1. LaYZn2Ga2 [P-3m1]: r2SCAN field gradient Vzz (La) -4.31 ×10²¹ V/m², field gradient's asymmetry (La) 0.00, quadrupole coupling size (La) 21.5 MHz, highest NQR line (La) 4.60 MHz, field gradient Vzz (Y) -0.75 ×10²¹ V/m², field gradient's asymmetry (Y) 0.00
2. CaLa5Pt6 [Immm]: r2SCAN volume 23.9 Å³/atom
3. Bi3GaSe6 [Cmc21]: r²SCAN+rVV10 shifted to the HSE06 gap computed onset above band gap 0.38 eV, onset of direct absorption at 10 per μm 1.90 eV, direct absorption at 589 nm 24 per μm, efficiency of an ideal solar cell 0.5 μm thick by direct absorption 20.6 %
4. Sc5PdPt2 [Pbam]: r2SCAN formation energy -0.93 eV/atom